The (100) surface of Nb4N5 in I4/m (13.7 Å film) was studied in r2SCAN, where its average DOS within approximately ±0.2 eV of the Fermi level equals 0.305 states/eV per atom.
Within DD-r2SCANH, neutral interstitial Ar in SiO2 in Cmc21 (24-atom cell) is found to have a calculated largest energy gap near the Fermi level of 10.80 eV and a calculated gap between the highest occupied and lowest unoccupied levels of 10.80 eV. Measurements on undoped SiO2 (amorphous, fused silica) find a band gap of 9.0 eV (298 K).
A (110)-oriented film of NbWMo (about 8 Å thick ({10-10} on the underlying hexagonal axes), with Co for the outermost W) was studied in PBEsol, where its electron work function equals 3.84 eV.
Within r2SCAN, a SrPdZnSn2(100) slab in P4/nmm (6.8 Å film) is found to have an electron work function of 3.87 eV.